Simulation summary

At the optB88-vdW//rev-vdW-DF2 level, the reaction Ru(CH2CHCH2)2(cod)(g) + 28 N2O(g) → Ru(s) + 14 CO2(g) + 11 H2(g) + 28 N2(g) (cod: 1,5-cyclooctadiene) (remark: this method missed its lab check, putting depositions too far uphill) shows an E_elec(products) − E_elec(reactants) of -65.21 eV, a reaction free energy ΔG(T = 200 °C, pi = 1 bar for each gas) of -84.69 eV, a reaction free energy ΔG(T = 300 °C, pi = 1 bar for each gas) of -88.07 eV and a reaction free energy ΔG(T = 400 °C, pi = 1 bar for each gas) of -91.53 eV.
At the rev-vdW-DF2 level, the reaction Mo(N(CH3)2)4(g) + 2 chd(g) → Mo(s) + 2 cyclo[CH2CH2CH2CH2CHCH](g) + 4 CH3NCH2(g) (chd: 1,3-cyclohexadiene) (remark: this method missed its lab check, putting depositions too far uphill) shows an E_elec(products) − E_elec(reactants) of 0.58 eV, a reaction free energy ΔG(T = 200 °C, pi = 1 bar for each gas) of -1.81 eV, a reaction free energy ΔG(T = 300 °C, pi = 1 bar for each gas) of -2.26 eV and a reaction free energy ΔG(T = 400 °C, pi = 1 bar for each gas) of -2.71 eV.
According to RPBE//rev-vdW-DF2, the reaction Rh(MeCp)(chd)(g) + 1/2 chd(g) → Rh(s) + 5/2 C6H6(g) + 2 H2(g) (chd: 1,3-cyclohexadiene) (remark: this method missed its lab check, putting depositions too far uphill) has an E_elec(products) − E_elec(reactants) of -0.72 eV, a reaction free energy ΔG(T = 200 °C, pi = 1 bar for each gas) of -2.96 eV, a reaction free energy ΔG(T = 300 °C, pi = 1 bar for each gas) of -3.34 eV and a reaction free energy ΔG(T = 400 °C, pi = 1 bar for each gas) of -3.72 eV.
At the r2SCAN+rVV10//rev-vdW-DF2 level, the reaction Ir(EtCp)(CO)2(g) + 1/4 O2(g) → Ir(s) + cyclo[C(CHCH3)CHCHCHCH](g) + 2 CO(g) + 1/2 H2O(g) (remark: this method missed its lab check, putting depositions too far uphill) shows an E_elec(products) − E_elec(reactants) of 1.38 eV, a reaction free energy ΔG(T = 200 °C, pi = 1 bar for each gas) of -0.43 eV, a reaction free energy ΔG(T = 300 °C, pi = 1 bar for each gas) of -0.77 eV and a reaction free energy ΔG(T = 400 °C, pi = 1 bar for each gas) of -1.11 eV.